Simulation summary

Ti2TaNbRu4 [P4/mmm] (-1% biaxial strain in the (001) plane) was studied in PET-OMat-S (machine-learned potential), where its ΔE vs. the undeformed cell equals 2.365 meV/atom and its mean biaxial stress (tension positive) equals -2.479 GPa.
SrNiPO5 [C2] was studied in PBE+U, where its ΔH$_{f}$ equals -2.40 eV/atom.
Within DFT-PBEsol, manganese monoarsenide [Pnma] is found to have a maximum first-shell bond length around arsenic of 2.537 Å.
chromic oxide [R$\bar{3}$c] (+1% biaxial strain in the (11-20) plane, other dimensions held) was studied in DFT-PBE, where its largest local magnetic moment (spin contribution) equals 2.842 μB. As measured, unstrained Cr2O3 (corundum, R-3c) has an ordered moment of 2.8 μB (for Cr, neutron diffraction).